DFT results

LuB$_2$C$_2$ (P4/mbm, no. 127)
functional: DFT-PBEsol
elastic constant C$_{33}$: 245.6 GPa
elastic constant C$_{44}$: 88.29 GPa
Poisson's ratio (Hill): 0.225
isotropic aggregate V$_P$: 6.908 km/s
polycrystalline transverse sound velocity: 4.116 km/s
Θ$_D$ (elastic): 641.1 K

LaSi2NbO8 (I-4m2)
functional: DFT-PBEsol
elastic constant C$_{33}$: 434.2 GPa
elastic constant C$_{44}$: 54.87 GPa
Poisson's ratio (Hill): 0.337
isotropic aggregate V$_P$: 7.518 km/s
polycrystalline transverse sound velocity: 3.725 km/s
Θ$_D$ (elastic): 547.0 K